Computed values

## an isolated pair of neutral Zr and Ba atoms, lowest electronic state found, head-on collision, by centre-of-mass energy
scalar-relativistic ωB97M-V results
remark: not checked against measurements
minimum approach distance at an energy of 1000 eV: 0.709 angstrom
minimum approach distance at an energy of 3000 eV: 0.507 angstrom